harmonic transition-state theory on rev-vdW-DF2 run on reaction MoHCp(CO)3* → MoH(CO)3* + (Cp)* on Mo(110) precovered with 9.1 NH per nm², 1.75 nm² cell (remark: this method missed its lab check on clean surfaces' barriers; an adsorbed state may be short-lived; it may split as it lands; the layer has a lower arrangement that the search missed; the barrier may be far too high, as the path may not begin at the reactant's lowest pose; only an estimate, as no saddle converged; may be too fast, as any rise to the separated fragments isn't counted) finished: log10 of the forward rate constant in s⁻¹ at 200 °C = -17.6, log10 of the forward rate constant in s⁻¹ at 300 °C = -11.9, log10 of the forward rate constant in s⁻¹ at 400 °C = -7.9
HSE06 band edges on the r2SCAN+rVV10 line-up run on zero-bias junction of w-Zn0.67Mg0.33O(0001) with Al-terminated NiAl(001) on both sides, 8 cation planes thick, ordered alloy with zigzag chains of the rarer cation, CsCl-type NiAl strained to fit the film, single domain (remark: this method missed its lab check; an interface reacted; sensitive to the k-mesh; carriers spilled into the film in r2SCAN+rVV10, so barriers and fields reflect a pinned band edge, not the interface) finished: EC − EF at the interface that the polarisation points away from = -0.20 eV, conduction-band offset from the electrode Fermi level (P toward the interface) = 0.24 eV, hole Schottky barrier height with polarization pointing away from the interface = 3.65 eV, Schottky barrier for holes ΦBp (P toward the contact) = 3.21 eV
DD-RSH-CAM run on Ge4SeS3 (space group P-1), Rh on Ge's site, an ordered alloy, on the 2i site with 2 S + 1 Se neighbours at a mean 2.48 Å (remark: a lower state may be missing; a charge may not be stable; a further charge may be stable) finished: lowest stable defect charge state = -3 e
r2SCAN with HSE06 band edges run on GaAl3P4 (space group P-43m), As on P's site, an ordered alloy finished: stable dopant charge state q (the only one) = 0.00 e
TASK run on F on N's site with added H near the interface of Si3N4 on the polar faces of GaN, 3.2 Å into the GaN from interface 1, the Ga face, (0001), of GaN against Si3N4 (remark: one site in one model; shallow levels aren't counted; its depth differs with its charge) finished: q(EF = E_VBM), GaN = 3 e, charge state with the lowest formation energy for EF at the CBM of GaN = 1 e
r2SCAN+rVV10 run on AlN(10-10) fully covered with Al–OH and N–H groups (one adsorbate per top-layer Al or N), gain peak (mostly the antisymmetric C-H stretch of CH3 bonded to N) in the infrared difference spectrum (after less before, reacting groups only, field normal to the surface, 20 cm-1 line width) of the step O-H* + Hf(NMe2)4 → O-Hf(NMe2)3* + HNMe2, 0.9 nm² cell (remark: noisy force constants; the product may have lower forms) finished: harmonic vibrational frequency = 3030 cm^-1
r2SCAN+rVV10 run on hydroxylated (001) surface of monoclinic HfO2 with 7.6 bridging OH groups per nm², band of the Mo-O stretch of O bonded to Hf and Mo (one mode per cell) at the reacting site after the step O-H* + MoO2Cl2 → O-MoO2Cl* + HCl, 1.1 nm² cell (remark: not checked against measurements; the product may have lower forms) finished: integrated IR absorption intensity per cell, polarised along the surface normal = 20 km/mol
r2SCAN on HSE06 geometries run on gallium(III) nitride (GaN), Mg substituting for Ga neighboring Fe substituting for Ga, charge -1, spin 5/2, about Cs symmetry, nucleus: Ga with 4 N at 1.91 to 1.96 Å, 3.21 Å from the atom with the most spin, mean of 2 alike (remark: the isotropic part lacks core polarization; in a test radical the isotropic part was over 25% off the all-electron value) finished: isotropic hyperfine parameter a(⁶⁹Ga) = 7.77 MHz, b(⁶⁹Ga) (axial hf term, A∥ = a + 2b) = 0.91 MHz
CCSD(T) with measured sublimation enthalpies run on reaction Rh(C2H4)2(acac)(g) + 47/4 O2(g) → Rh(s) + 9 CO2(g) + 15/2 H2O(g), acac: acetylacetonate finished: heat of reaction at 298 K (ΔH) = -52.66 eV
RPBE//rev-vdW-DF2 run on adsorbed Ru(C2H5)Cl3 on Al/Ru-terminated RuAl(110) (remark: the same calculation in rev-vdW-DF2 missed its lab check) finished: formation energy relative to Ru(s), CH4(g), HCl(g) and H2(g) = 0.22 eV
r2SCAN on HSE06 geometries run on hexagonal boron nitride, Si substituting for B neighboring C substituting for B, at the measured lattice, charge +1, spin 1/2, about C1 symmetry, nucleus: B with 3 N at 1.43 to 1.46 Å, 2.64 Å from the atom with the most spin finished: ¹¹B quadrupolar coupling constant CQ = 3.70 MHz, net spin within the atom's Voronoi cell = 0.007 electrons
DD-PBE0 on HSE06 geometries run on corundum (aluminium oxide), Zr substituting for Al neighboring Si substituting for Al, charge +1, spin 1/2, about C1 symmetry, nucleus: Zr with 6 O at 1.99 to 2.19 Å, part of the defect and with the most spin (remark: hardly checked against measurements for such a metal; this charge is never the stable one; much of the isotropic part may be the PAW potential's error; the isotropic part is numerically unsure by about 3 MHz; the orbital term is left out, and may be large; the isotropic part lacks core polarization) finished: ⁹¹Zr isotropic hyperfine coupling constant = 164 MHz
r2SCAN meta-GGA run on amorphous phase of In-Ga-Zn-O with 2:3:1 cation stoichiometry, O atom (bonded to 1 In, 2 Ga and 1 Zn; 3.92 Å from the defect) at interstitial H (charge -1; as a hydroxyl; nearest metals Zn at 2.2 Å, In at 2.4 Å, In at 2.6 Å, In at 2.8 Å and Ga at 3.3 Å) (remark: not checked against measurements; a learned potential made the glass; metals trap two of the electrons, and in HSE06 such forms are almost never as stable as charge +1; without the cell's charged background, about 0.2 eV higher per unit of positive charge; with the core hole its sign may differ) finished: ΔEB(O 1s, initial state) with respect to the pristine-film O average = 0.18 eV, change in the atom's initial-state O 1s binding energy on introducing the defect = 0.00 eV
r2SCAN+rVV10 run on ferroelectric Pca2_1 Hf0.5Zr0.5O2(001) film sandwiched between Mo(110) electrodes under short-circuit conditions, 8 cation planes thick, ordered alloy, bcc Mo strained to fit the film, abrupt single-domain model, polarization counted from cubic fluorite, with Zn in place of all the outermost cations and 1 O removed for each outermost cation at its top interface, polarized away from the top interface, at the interface that the polarization points away from (remark: not checked against measurements; the film reconstructed here) finished: O(film)–Mo(electrode) contacts per unit interface area = 13.9 per nm², d_min(O_film–Mo_electrode) = 2.02 Å, average O(film)–Mo(electrode) bond length = 2.09 Å, Zn(film)–Mo(electrode) contacts per unit interface area = 22.7 per nm², d_min(Zn_film–Mo_electrode) = 2.58 Å, average Zn(film)–Mo(electrode) bond length = 2.80 Å
r2SCAN on r2SCAN+rVV10 geometries run on bare silicon (111) in the adatom and rest-atom (2×2) reconstruction, surface Si atom (bonded to 4 Si, and to O of the adsorbate; level with the adsorbate-free surface's top heavy atom) beside intact adsorbed EtOH, coverage 0.65 per nm² (remark: the real surface's full reconstruction is left out) finished: Bader effective charge of silicon in the ground state = 0.29 e, QTAIM charge of Si in the presence of the core hole, including the hole's charge = -0.45 e
r2SCAN meta-GGA run on amorphous In-Zn oxide (In:Zn = 2:1), 11 non-hydroxyl O atoms (those within 4 Å of the defect) at interstitial H (charge -1; as a hydroxyl; nearest metals Zn at 2.5 Å, In at 2.5 Å, Zn at 2.5 Å, In at 2.9 Å and Zn at 3.1 Å) (remark: not checked against measurements; a learned potential made the glass; it may ionize in a larger cell; metals trap two of the electrons, and in HSE06 such forms are almost never as stable as charge +1; without the cell's charged background, about 0.2 eV higher per unit of positive charge) finished: mean initial-state ΔEB(O 1s) relative to the same atoms with no defect = 0.23 eV
r2SCAN+rVV10//rev-vdW-DF2 run on solid Fe(C12H12) (C12H12 has SMILES c1c[cH-]c(CCc2ccc[cH-]2)c1), molecular crystal, space group Pbca, 8 formula units per primitive cell (remark: the same calculation in rev-vdW-DF2 missed its lab check on differences between like compounds) finished: static sublimation energy without vibrational contributions = 98.1 kJ mol⁻¹, Δ_subH at 298 K (approximated by static Δ_subE − 2RT) = 93.2 kJ mol⁻¹
r2SCAN meta-GGA run on interstitial H in amorphous In-Mg oxide (In:Mg = 5:1), charge -1, with H bonded to In at 1.90 Å, In at 1.97 Å, In at 2.29 Å, and 2.40 Å from the nearest O (remark: a learned potential made the glass; this method's wavenumbers just missed their lab check) finished: highest harmonic wavenumber of H = 1425 cm^-1, H Bader charge = -0.46 e
r2SCAN+rVV10 run on isolated S adatom on clean wurtzite ZnO(10-10) (remark: not checked against measurements) finished: Eb of the adatom relative to the free atom (negative = bound) = -2.487 eV
rev-vdW-DF2 run on reaction of adsorbed AlH2 with adsorbed CuI to form adsorbed AlH2I and an adsorbed copper atom on Al/Cu-terminated θ-CuAl2(101) finished: breaking Cu-I bond distance at the TS = 3.21 Å, transition-state Al–I distance for the bond being formed = 2.86 Å, magnitude of the TS imaginary frequency with the slab atoms held fixed = 31 cm^-1, net Bader charge of the adsorbate at the transition state = -1.14 e, zero-point energy correction to the forward activation energy = 0.00 eV
HSE06 (partly with r2SCAN force constants) + T-matrix and Boltzmann transport run on rhombohedral indium gallium zinc oxide (ZnInGaO4) (space group R3m), B in an interstitial position, ordered model, charge +3, no free-carrier scattering, 1e20 defects/cm³, 300 K, relaxation-time approximation (remark: the same calculation in r2SCAN missed its lab check on dopants that give free carriers; the defect's scattering is probably a little low; the real, disordered material conducts heat much less well) finished: frequency up to which the spectral thermal conductivity integrates to 50% of κ_lat = 1.2 THz, phonon MFP at 50% thermal conductivity accumulation = 290 nm
RPBE//rev-vdW-DF2 run on Si2H6* → SiH3SiH2* + H* reaction on dmap-precovered (1.9 dmap/nm²) NiSi(111) with Ni/Si termination, 1.54 nm² cell, dmap: 1-dimethylamino-2-propoxide (remark: the layer has a lower arrangement that the search missed; the surface itself rearranges; the clean surface's cell may differ in width; the clean surface's value is doubtful) finished: coverage-induced shift of the transition-state energy from its clean-surface value, both relative to the gas phase = 0.23 eV
r2SCAN meta-GGA run on an extra Zn atom in amorphous La2Si2O7, charge +2, Fermi level at mid-gap, mean over cells' lowest sites (remark: not checked against measurements; a learned potential made the glass) finished: incorporation energy with respect to bulk Zn = -0.66 eV, solution energy relative to an isolated Zn atom = -2.14 eV
LDA on PBEsol geometries run on Al3Y (space group P63/mmc), randomly placed Al atoms on Y sites, 6.2 per 100 lattice sites, or 25% of the Y sites finished: electronic density of states at the Fermi energy, N(EF) = 0.37 states/(eV atom)
HSE06 hybrid DFT run on α-MoO3 (space group Pnma), interstitial Ar (remark: a lower state may be missing; the carriers may be the host's own; a less sure level; a charge may not be stable; this method missed its lab check on levels) finished: ZPL position for hole capture by a center of charge -1 = 3.17 eV, Franck-Condon shift dFC for capture of a hole by a center of charge -1 = 0.88 eV, mean phonon energy Eph for capture of a hole by the -1 charge state = 84 meV, S (Huang–Rhys, lower bound) for h⁺ capture at q = -1 = 10.5, classical hole capture barrier (q = -1) = 1.49 eV, Eem (radiative h⁺ capture, initial charge -1) = 2.29 eV
LAK on r2SCAN geometries run on amorphous phase of In-Ga-Zn-O with 2:1:1 cation stoichiometry, In atom (neighbours O at 2.03, 2.13, 2.14, 2.17 and 2.23 Å; nearest metal Ga at 3.10 Å; 4.31 Å from the defect) at an O vacancy with one H 3.2 Å away (charge 0; as H on metal; the missing O was bonded to 2 Ga and 1 Zn; the metals nearest to the vacant site are Ga at 1.8 Å, In at 1.9 Å, Zn at 1.9 Å, Ga at 3.2 Å and Ga at 3.3 Å) (remark: a learned potential made the glass; this form is never the stable one in HSE06) finished: Ns↑ − Ns↓ in the atom's PAW sphere = 0.002 electrons, p-electron spin moment of the atom within its PAW sphere = 0.001 electrons, spin-up minus spin-down d occupation in the atom's PAW sphere = 0.000 electrons
r2SCAN meta-GGA run on Co substituting for Al at the Σ7 (321)[-111] symmetric tilt grain boundary in CsCl-type NiAl, substituting on the most open Al site, one solute atom per 0.92 nm² (remark: not checked against measurements) finished: energy of the segregated solute minus that of the solute on a substitutional site in bulk NiAl = -0.03 eV
r2SCAN-D4/SMD//B3LYP-D4 run on Si–Si bond rupture in aqueous medium with OH⁻ as the etching species (silicon represented by the cluster Si(SiH3)F2–SiH3), 6 further explicit waters, etchant at 1 mol/L, associative path (remark: this method missed its lab check; the vibrations don't confirm a saddle) finished: largest free energy barrier at 25 °C measured from the reactants or any preceding minimum = 39.3 kJ mol⁻¹, log10 k (Eyring, per bond, k in s⁻¹, 25 °C, 1 M etchant) = 5.9
binary-encounter-Bethe (BEB) theory on G0W0 levels//ωB97X-D3(BJ) run on gaseous Al(C5Me5)Me, name: methyl(pentamethylcyclopentadienyl)aluminium (remark: not checked against measurements) finished: σ_ion (total, electron impact, 8 eV) = 0.696 Å², σ_ion (total, electron impact, 10 eV) = 1.99 Å², σ_ion (total, electron impact, 12 eV) = 3.50 Å², σ_ion (total, electron impact, 15 eV) = 7.00 Å², σ_ion (total, electron impact, 20 eV) = 14.7 Å², σ_ion (total, electron impact, 30 eV) = 25.2 Å²
binary-encounter-Bethe (BEB) theory on G0W0 levels//ωB97X-D3(BJ) run on gaseous TaO(NH2)3, name: triamidooxotantalum (remark: not checked against measurements) finished: maximum total electron-impact ionization cross section = 15.1 Å², electron energy at the ionization cross section maximum = 78 eV
LC-ωPBE-D3(BJ)/SMD//B3LYP-D4 run on Ge-Si oxidation in GeH3-SiH3 (cluster model for SiGe) by peroxyethanoic acid with added HF, aqueous, 3 further explicit waters, etchant at 1 mol/L, its parts already together, one-step oxidation (remark: this method missed its lab check; ωB97M-V's barriers for Ge and SiGe are far above those from measured etch rates) finished: largest free energy barrier at 25 °C measured from the reactants or any preceding minimum = 138.0 kJ mol⁻¹, log10 of the pseudo-first-order Eyring rate constant per bond in s⁻¹ at 25 °C and 1 mol/L preassociated etchant = -11.4
r2SCAN+rVV10 run on α-quartz SiO2(0001) with 9.7 F per nm², after adsorption of 0.7 HF per nm², 1.44 nm² cell (remark: a rebuilt layer, which a real surface needn't reach; from a provisional projection) finished: initial-state average ICOHP of the back bonds to O left unbroken, for surface Si that gains 1 added F neighbours = -9.11 eV, final-state average ICOHP of the unbroken back bonds to O of surface Si atoms having 1 added F neighbours = -9.21 eV